We ran PBEsol on HSE06 geometries on titanium at the lanthanum position (Ti(La)) in hexagonal La2O3 (charge +2, spin 1/2, about Cs symmetry, nucleus: La with 7 O at 2.33 to 2.76 Å, 2.76 Å from the atom with the most spin, mean of 2 alike) (remark: the isotropic part lacks core polarization) and found that its A_iso(¹³⁹La) is -12.0 MHz and its anisotropic ¹³⁹La hyperfine coupling constant b (A∥ = a + 2b) is -1.46 MHz.